Calculated properties

When gaseous Nb(NMe2)3 (name: tris(dimethylamido)niobium) is calculated with G0W0@ωB97X-D3(BJ)//ωB97X-D3(BJ) (remark: not checked against measurements), the binding energy of occupied level 1 (counted from the highest, with levels of like energy grouped) is 6.0 eV, the binding energy of occupied level 2 (counted from the highest, with levels of like energy grouped) is 6.1 eV, the binding energy of occupied level 3 (counted from the highest, with levels of like energy grouped) is 7.7 eV, the binding energy of occupied level 4 (counted from the highest, with levels of like energy grouped) is 8.1 eV, the binding energy of occupied level 5 (counted from the highest, with levels of like energy grouped) is 8.8 eV and the binding energy of occupied level 6 (counted from the highest, with levels of like energy grouped) is 10.8 eV.